vacuum-separated Hf0.5Zr0.5O2 (101) slab containing 5 cation planes and constructed from the tetragonal structure (space group P42/nmc), indexed using lattice parameters 3.6, 3.6 and 5.2 Å, Hf planes alternating with Zr planes, 4 O-to-NH exchange(s) per 45 Å² on each of the two surfaces by r2SCAN+rVV10 (remark: not checked against measurements) → surface stress along the cell's 7.16 Å edge (positive if tensile) 1.62 N/m, surface stress perpendicular to the cell's 7.16 Å edge (positive if tensile) 2.34 N/m, magnitude of the shear surface stress along the cell's 7.16 Å edge 0.14 N/m